{"compound": "alpha-lithium metaaluminate", "space_group": "R-3m", "system": "uniaxial [0001] strain of +0.5%", "method": "PBEsol", "mean transverse strain [%]": -0.030}
{"compound": "Nb5Si3", "space_group": "I4/mcm", "method": "optB88-vdW", "calculated band gap [eV]": 0.00, "lab value": "band gap 0 eV (metallic, no gap)"}